First-principles data

At the r2SCAN-L level, Ag3Si (#194) shows a N(E) within ~0.2 eV of E_F of 0.288 states/eV per atom.
At the HSE06 hybrid DFT level, MgCd3 (#139) (at the lattice parameters of MgAg3) shows a N(E) within ~0.2 eV of E_F of 0.254 states/eV per atom and an average band velocity magnitude at E_F of 13.35 10⁵ m/s.
According to rVV10, Nb2MoS5Se (#8) has a N(E) within ~0.2 eV of E_F of 0.388 states/eV per atom, a Hill-averaged shear modulus G_H of 29.63 GPa, a VRH-averaged elastic modulus E of 74.76 GPa and a VRH Poisson's ratio of 0.262.
According to DFT (PBEsol), ReRh2 (#71) has a N(E) within ~0.2 eV of E_F of 0.895 states/eV per atom, an average band velocity magnitude at E_F of 4.512 10⁵ m/s, a Hill-averaged shear modulus G_H of 193.1 GPa, a VRH-averaged elastic modulus E of 486.8 GPa, a directionally averaged bare plasma frequency of 6.921 eV and a ρ_0λ averaged over transport directions of 6.364 10⁻¹⁶ Ω m².
According to DFT (PBEsol), Al2PtPd (#123) (at the lattice parameters of Mg2PtPd) has a N(E) within ~0.2 eV of E_F of 0.420 states/eV per atom, an average band velocity magnitude at E_F of 6.612 10⁵ m/s, a directionally averaged bare plasma frequency of 7.133 eV, a basal-plane Drude plasma energy ħω_p of 6.710 eV, a c-axis Drude plasma frequency of 7.911 eV and a ρ_0λ averaged over transport directions of 8.896 10⁻¹⁶ Ω m².
According to AM05, Ba2Au (#64) (remark: doubtful: it relaxed to a cell whose proportions differ from the given one's by over 8%) has a N(E) within ~0.2 eV of E_F of 0.758 states/eV per atom.
At the DFT (PBEsol) level, A15 V3Ni shows a N(E) within ~0.2 eV of E_F of 1.479 states/eV per atom, a Hill-averaged shear modulus G_H of 103.7 GPa, a VRH-averaged elastic modulus E of 268.7 GPa, an elastic constant C11 of 406.2 GPa, an elastic constant C12 of 125.0 GPa and an elastic constant C44 of 84.46 GPa.
According to BEEF-vdW, TaMoRhPt (#47) has a N(E) within ~0.2 eV of E_F of 0.574 states/eV per atom and an average band velocity magnitude at E_F of 5.681 10⁵ m/s.
According to DFT (PBEsol), Pt2PdAl (#69) has a N(E) within ~0.2 eV of E_F of 0.526 states/eV per atom, a Hill-averaged shear modulus G_H of 70.70 GPa, a VRH-averaged elastic modulus E of 192.1 GPa, a VRH Poisson's ratio of 0.359, a longitudinal acoustic velocity (polycrystalline average) of 4.618 km/s and a v_t (polycrystal) of 2.168 km/s.
At the HSE06 hybrid DFT level, Cs2AgPbF6 (#225) shows a N(E) within ~0.2 eV of E_F of 0.167 states/eV per atom, a Hill-averaged shear modulus G_H of 13.28 GPa, a VRH-averaged elastic modulus E of 35.94 GPa, an elastic constant C11 of 58.49 GPa, an elastic constant C12 of 32.10 GPa and an elastic constant C44 of 13.33 GPa.
At the rVV10 level, Pd2Si (Immm) (on the lattice of Cu2Si) shows a N(E) within ~0.2 eV of E_F of 0.476 states/eV per atom and an average band velocity magnitude at E_F of 6.881 10⁵ m/s.
According to DFT-LDA, Mo2PtNi (#25) has a N(E) within ~0.2 eV of E_F of 0.791 states/eV per atom and an average band velocity magnitude at E_F of 3.430 10⁵ m/s.
At the r2SCAN meta-GGA level, ZrNiSb (#186) (at the lattice parameters of TiNiSb) shows a N(E) within ~0.2 eV of E_F of 0.447 states/eV per atom, a directionally averaged bare plasma frequency of 2.653 eV, a basal-plane Drude plasma energy ħω_p of 1.581 eV, a c-axis Drude plasma frequency of 4.014 eV, a ρ_0λ averaged over transport directions of 24.33 10⁻¹⁶ Ω m² and a ρλ perpendicular to the c-axis of 70.77 10⁻¹⁶ Ω m².
According to r2SCAN meta-GGA, AgInSb (#129) has a N(E) within ~0.2 eV of E_F of 0.415 states/eV per atom, a directionally averaged bare plasma frequency of 6.876 eV, a ρ_0λ averaged over transport directions of 12.37 10⁻¹⁶ Ω m², a ρλ perpendicular to the c-axis of 11.60 10⁻¹⁶ Ω m² and a ρ_0λ along c of 14.28 10⁻¹⁶ Ω m².
At the MS0 level, CaGa2Si2 (#194) (at the lattice parameters of CaAl2Si2) (remark: doubtful) shows a N(E) within ~0.2 eV of E_F of 0.202 states/eV per atom.
According to r2SCAN+SOC, Au3AgZn4 (#166) (5 GPa) has a N(E) within ~0.2 eV of E_F of 0.228 states/eV per atom.
According to LDA (VWN), Mg2Pd3Sn (#164) has a N(E) within ~0.2 eV of E_F of 0.353 states/eV per atom.
At the BEEF-vdW level, Zr3S5Te (#156) (+3% uniaxial strain parallel to [11-20]) shows a N(E) within ~0.2 eV of E_F of 0.234 states/eV per atom, a strain-induced change in total energy of 6.695 meV atom⁻¹ and a tension-positive uniaxial stress of 2.817 GPa.
At the SOGGA level, tetragonal yttrium dicarbide (-2% biaxial strain parallel to (001)) shows a N(E) within ~0.2 eV of E_F of 0.246 states/eV per atom, an average band velocity magnitude at E_F of 9.595 10⁵ m/s, a strain-induced change in total energy of 10.56 meV atom⁻¹ and a mean in-plane stress (negative in compression) of -6.551 GPa.
According to DFT (PBEsol), TiMoGe2 (#44) has a N(E) within ~0.2 eV of E_F of 0.692 states/eV per atom, an average band velocity magnitude at E_F of 3.910 10⁵ m/s, a Hill-averaged shear modulus G_H of 58.04 GPa, a VRH-averaged elastic modulus E of 155.9 GPa, a directionally averaged bare plasma frequency of 4.866 eV and a ρ_0λ averaged over transport directions of 10.56 10⁻¹⁶ Ω m².
At the r2SCAN+SOC level, MoPt (#187) (at the lattice parameters of MoRu) shows a N(E) within ~0.2 eV of E_F of 0.693 states/eV per atom and an average band velocity magnitude at E_F of 6.036 10⁵ m/s.
At the DFT (PBEsol) level, In2N (P63mc) (on the lattice of Sc2N) shows a N(E) within ~0.2 eV of E_F of 0.225 states/eV per atom.
According to DFT-LDA, RuIrAu2 (#119) has a N(E) within ~0.2 eV of E_F of 1.210 states/eV per atom, an average band velocity magnitude at E_F of 2.697 10⁵ m/s, a Hill-averaged shear modulus G_H of 66.76 GPa, a VRH-averaged elastic modulus E of 185.1 GPa, an elastic constant C11 of 317.9 GPa and an elastic constant C12 of 258.8 GPa.
According to vdW-DF-cx, Ba2CoIn (#160) has a N(E) within ~0.2 eV of E_F of 1.033 states/eV per atom and an average band velocity magnitude at E_F of 2.400 10⁵ m/s.